First-principles data

With r2SCAN+rVV10, we obtain for orthorhombic sodium octahydrotriborate (Pmmn, orthorhombic) an E_f of -0.21 eV/atom.
With DFT-r2SCAN, we obtain for rhombohedral Au6Ca2Si3 (R-3c, rhombohedral) an E_f of -0.46 eV/atom.